Computed values

| Formula | Case | Functional | Remark | ⁷¹Ga QCC (C_Q) [MHz] | Electric-field-gradient (EFG) asymmetry η |
|---|---|---|---|---|---|
| In-Ga-Zn oxide (amorphous, 1:4:1 metal atomic ratio) | Ga atom (bonded to 5 O; 3.78 Å from the defect) at interstitial H (charge -1; as H on metal; nearest metals Ga at 1.7 Å, Zn at 1.9 Å, Zn at 2.6 Å, Ga at 3.1 Å and Ga at 3.3 Å) | r2SCAN | such values missed their lab check; a learned potential made the glass; usually not the lowest form at this charge | 15.7 | 0.29 |